Task: estimate the r²SCAN+rVV10 result for K8HBr3Cl4 in R-3m, No. 166.
Answer: energy above the hull (EAH) 18 meV per atom, energy of cohesion 3.12 eV per atom and mass per unit volume 2.29 g/cm3

Q: What does r2SCAN meta-GGA give for K3Ag3ZnF8 in R-3m, No. 166?
A: The electron effective mass m* is 0.60 m₀.

Task: estimate the r2SCAN meta-GGA result for Rb3NaPb2F9 in P-3m1, No. 164.
Answer: density of electronic states at εF 0.23 per eV per atom

Q: What does r2SCAN meta-GGA give for YScP in I4/mmm, No. 139?
A: The interband ε2 at 0.5 eV is 20, the interband ε2 at 0.75 eV is 16, the interband ε2 at 1 eV is 17, the interband ε2 at 1.25 eV is 15, the interband ε2 at 1.5 eV is 14 and the interband ε2 at 2 eV is 10.